Computed values

According to rev-vdW-DF2 on r2SCAN+rVV10 geometries, the reaction As-As + HF → As-F + H-As of one molecule with one As-As bond in amorphous As2Se3 (mean over 3 typical bonds) (remark: the same calculation in r2SCAN+rVV10 missed its lab check on reaction energies; a learned potential made the glass) has a ΔEr with respect to the isolated gas molecule and the empty glass host (exothermic if < 0) of 0.53 eV. According to HSE, Co on Ga's site in zinc-blende GaP (F-43m) (net spin 2 μB at charge 0 and 3 μB at charge -1) (remark: depends on the cell's size) has a generalised configuration coordinate offset ΔQ between the 0 and -1 charge states of 0.83 amu^½ Å and a largest atomic displacement between the 0 and -1 charge states of 0.03 Å. At the r²SCAN level, a Ga atom (bonded to 4 O at 1.83 to 1.91 Å) in amorphous In-Ga-Zn oxide (In:Ga:Zn = 3:1:1) (defect-free, quenched sample 5) (remark: such values missed their lab check; a learned potential made the glass) shows a nuclear quadrupole coupling constant C_Q of ⁷¹Ga of -17.2 MHz and an asymmetry ηQ of the quadrupole coupling tensor of 0.72. At the HISS level, Sn on Ga's site next to interstitial H in wurtzite GaN (P63mc) (net spin 1 μB at charge +1 and 0 μB at charge 0, in a metastable form at charge +1) (remark: one charge is never the lowest (negative U); such values missed their lab check) shows a relaxation energy in charge state +1, from the equilibrium geometry of charge state 0 of 0.93 eV, a dimensionless Huang–Rhys coupling constant S for the defect relaxing in charge state +1 from its charge 0 geometry of 21, an effective phonon energy at charge +1, +1/0 configuration coordinate of 39 meV, a relaxation energy in charge state 0, from the equilibrium geometry of charge state +1 of 1.29 eV, a dimensionless Huang–Rhys coupling constant S for the defect relaxing in charge state 0 from its charge +1 geometry of 24 and an effective phonon energy at charge 0, +1/0 configuration coordinate of 51 meV. At the r2SCAN+rVV10//rev-vdW-DF2 level, surface-bound SiH2Br2 on silicon-terminated Mo5Si3(110) (remark: the same calculation in rev-vdW-DF2 missed its lab check) shows an Ead (negative = bound) of -1.59 eV and an energy of formation from HBr(g), SiH4(g) and H2(g) of -3.19 eV. According to r2SCAN-D4/SMD//B3LYP-D4 with no outer waters, the aqueous conversion of [VOF(OH)2(H2O)]⁻ (distorted trigonal bipyramidal, doublet) to [VOF(OH)2]⁻ (tetrahedral, doublet) (balanced by liquid water) (remark: not checked against measurements) has a standard Gibbs energy difference (products − reactants) at 25 °C of 18.0 kJ mol⁻¹. At the r2SCAN ΔSCF on r2SCAN+rVV10 geometries level, a C atom (bonded to H and 2 C; one of 2 alike) of intact adsorbed thiophene on bare anatase TiO2(101) (coverage 0.86 per nm²) (remark: its lab check passed, but had no case like this) shows a binding energy Eb of the carbon 1s level with respect to the vacuum level of the surface without adsorbates (calibrated to one measured line) of 290.03 eV. At the transition-state theory on PBEsol with r2SCAN+rVV10's prefactor level, a single titanium atom supported on bare α-Al2O3(0001) (remark: the same calculation in r2SCAN+rVV10 missed its lab check on barriers) shows an adatom hop rate per path along the easy diffusion direction at 25 °C of 1.2e-05 s⁻¹, an adatom hop rate per path along the easy diffusion direction at 100 °C of 0.043 s⁻¹, an adatom hop rate per path along the easy diffusion direction at 250 °C of 510 s⁻¹ and an adatom hop rate per path along the easy diffusion direction at 400 °C of 92000 s⁻¹. According to r2SCAN ΔSCF on r2SCAN+rVV10 geometries, a C atom (bonded to H and 2 O) of intact adsorbed HCOOH on fluorinated ZnO(10-10) surface of wurtzite, 11.9 F per nm² (coverage 0.75 per nm²) (remark: its lab check passed, but had no case like this; the surface is metastable, as it has a lower form; at best metastable, as a reacted form is lower; less sure, as electrons probably drifted into a level that the hole pulls down) has a binding energy Eb of the carbon 1s level with respect to the vacuum level of the surface without adsorbates (calibrated to one measured line) of 295.58 eV. At the r2SCAN on HSE06 geometries level, Al on Mg's site next to Ti on Mg's site in MgO (Fm-3m) (charge 0, spin 3/2, about C2v symmetry, nucleus: Al with 6 O at 1.91 to 1.99 Å, part of the defect, 3.0 Å from the atom with the most spin) (remark: the isotropic part lacks core polarization) shows an isotropic component of the aluminum-27 hyperfine interaction of 26.6 MHz and a b(²⁷Al) = (A∥ − A_iso)/2 of 0.52 MHz. According to binary-encounter-Bethe (BEB) theory on G0W0 levels//ωB97X-D3(BJ), gaseous VCp(OH) (name: (cyclopentadienyl)(hydroxo)vanadium) (remark: not checked against measurements) has an electron-impact ionisation rate coefficient for Maxwellian electrons at kT = 2 eV of 9.4e-16 m³/s, an electron-impact ionisation rate coefficient for Maxwellian electrons at kT = 3 eV of 5.7e-15 m³/s, an electron-impact ionisation rate coefficient for Maxwellian electrons at kT = 5 eV of 3e-14 m³/s and an electron-impact ionisation rate coefficient for Maxwellian electrons at kT = 10 eV of 1.4e-13 m³/s. According to DLPNO-CCSD(T)/CBS//B3LYP-D4 plus ωB97M-V/SMD solvation, the reaction HF + Sc(OH)2(NHScCl2(H2O))(H2O) → Sc(OH)2(NH2)(H2O) + ScFCl2(H2O) in water (undissociated molecules at 1 mol/L in pure water, no explicit solvent) (remark: checked against only a few measurements; the continuum hydrates HF too weakly) has a ΔG at 25 °C of -98.5 kJ mol⁻¹.